First-principles data

Y4Co3Ga16 (P4/mmm) by r2SCAN, at 300 K with vibrations => r2SCAN volume at room temperature including vibrational effects 17.34 A^3/atom
(0001) rhombohedral Na6LaBi3 surface (#166) by DFT-r2SCAN => E_surf 0.3 J/m2
orthorhombic Pd2Si (#62) by DFT-r2SCAN => net magnetization 0.0 μ_B/atom
cubic KBaYWO6 (#216) by DFT-HSE06 => computed VBM–CBM gap 3.9 eV
hexagonal LiSn4 (#187) by G₀W₀@r2SCAN => G0W0 electron lifetime at 2 eV 10.5 fs, electron IMFP at 2 eV (G0W0) 14.8 nm, electron IMFP at 5 eV (G0W0) 2.7 nm, hot-hole lifetime at 2 eV (G0W0) 6.9 fs, hole λ_inel (2 eV, G₀W₀) 6.4 nm
tetragonal K2BaTe (#139), spin-orbit: if heavy by Ziman's formula (on r2SCAN's electron-phonon coupling, with PBEsol's spin-orbit correction) => phonon-limited TCR at room temperature (r2SCAN, including any SOC correction) 0.338 % per K
L12 MnNi3 (Pm-3m) by DFT-r2SCAN => formation enthalpy -0.2 eV atom⁻¹
rhombohedral BeTi3B6O16 (#160) by r2SCAN+U => bulk elastic modulus 211 GPa